First-principles data

According to TASK, pyrite-type SiN$_2$ has a TASK-calculated energy separation between the lowest direct gap and the fundamental gap of 0.57 eV.

According to r²SCAN, Nb7N8 (space group Fm-3m) has a bulk elastic modulus of 291 GPa.

According to HSE, orthorhombic Ag1 As2 S2 Se4 Tl1 Zn2 (space group I222) has a calculated smallest direct band-gap energy E$_g$,dir of 2.02 eV.

According to r²SCAN, a (10$\bar{1}$2)-oriented trigonal Ga2 Mo1 Sn1 Ta8 surface (space group P$\bar{3}$m1) has a surface formation energy of 1.95 J/m².

At the r²SCAN level, monoclinic Nb2 O12 Sr2 Th1 W1 (space group C2/c) shows a volume per atom of 14.0 Å³/atom.

According to derived from first-order quasi-harmonic phonons in HSE06 (with r²SCAN's k-mesh correction), Mg4B6O12S (space group I-43m) has a HSE06 thermoelastic relaxation strength Δ at 300 K of 1.44 parts per thousand.

According to r²SCAN, orthorhombic Sb1 Sc1 Te3 (space group Fddd) (temperature: 300) has a phonon thermal conductivity along the c axis at 300 K from r2SCAN Boltzmann transport calculations of 1.08 W/(m·K).

According to r²SCAN+U, at 300 K with vibrations, tetragonal B3 Mo2 O12 Ta1 (space group I4$_1$/amd) has a r2SCAN+U volume at 300 K including vibrational effects of 8.93 Å³/atom.